First-principles data

Q: What does r2SCAN meta-GGA give for a ScCu2Ga/BP(001) Schottky contact?
A: The interface energy is 0.70 J/m².

Task: estimate the r2SCAN meta-GGA result for a VNi3/Si(001) Schottky contact.
Answer: interface energy 0.44 J/m²

Q: What does r2SCAN meta-GGA give for a Sc5Si3/Si(111) Schottky contact, with In segregation?
A: The interface energy is 0.59 J/m².

Task: estimate the r2SCAN+rVV10 result for F-43m GaAs(110) on I-42d MgSiAs2(101).
Answer: separation work 0.87 J/m², minimum distance across the interface d_min 2.37 angstrom and interface dipole barrier 0.05 eV

Q: What does r2SCAN+rVV10 with HSE06 band edges give for the Pt(111)/NaTaO3(120) (orthorhombic perovskite structure) interface?
A: The n-type barrier height is 1.18 eV.

Q: What does r2SCAN meta-GGA give for an YIn3/AlGaN2(0001) Schottky contact?
A: The interface energy is 0.49 J/m².

Measurements on the interface of ZnSe with CuGaSe2 find a valence band offset of 0.6 eV (in size, core-level XPS).
Q: What does r2SCAN+rVV10 with HSE06 band edges give for the CuGaSe2(110) (I-42d)/ZnSe(110) (F-43m) heterojunction?
A: The valence band offset (CuGaSe2 relative to ZnSe) is 0.73 eV.

Q: What does r2SCAN+rVV10 with HSE06 band edges give for the SiSe2(100) (Ibam)/SrZnO2(001) (Pnma) heterojunction?
A: The valence band offset (SiSe2 relative to SrZnO2) is 0.27 eV and the conduction band offset (SiSe2 relative to SrZnO2) is -0.93 eV.

Q: What does r2SCAN meta-GGA give for Ir3Pt on amorphous HfSiO4 (remark: a learned potential made the glass; this method failed a lab check: effective work function on HfO₂)?
A: The EWF is 5.373 eV.

Q: What does r2SCAN with HSE06's opening give for amorphous SiO2/largely crystalline HfO2 with an oxide layer whose cations are 75% Ba and 25% Lu (remark: a learned potential made the glass)?
A: The calculated bandgap (slab calculation) is 4.782 eV.

Q: What does r2SCAN with hybrid band edges give for the a-Si0.7Y0.3O1.85/4H-SiC insulator-semiconductor interface (remark: a learned potential made the glass; this method failed a lab check: barrier for electrons)?
A: The ΔEc (Si0.7Y0.3O1.85 relative to 4H-SiC) is 1.962 eV.

Q: What does r2SCAN+rVV10 with HSE06 band edges give for Pnma Ru2Si(010) on I-42d CuBS2(101) (remark: this method failed a lab check: a barrier's change between two metals on one substrate)?
A: The n-type barrier height is 1.52 eV and the p-type barrier height is 1.22 eV.